DFT results

[PET-OMat-S (machine-learned potential)] Ni3In [P63/mmc], Si substitutional on In, 1 of 6 replaced: substitution energy = -1.01 eV
[mBEEF] MgScAu2Si2 [Amm2], Ge substitutional on Si, 1 of 8 replaced (remark: doubtful: it includes the strain energy of another functional's geometry): substitution energy = -0.15 eV
[TM] zircon-type ZrSiO4, Na substitutional on Si, 1 of 6 replaced (remark: doubtful: it includes the strain energy of another functional's geometry): substitution energy = 11.47 eV
[MS1] β-TaNO [P21/c], Y substituting for Ta, 1 in 8 (remark: doubtful: it includes the strain energy of another functional's geometry): substitution energy = 1.46 eV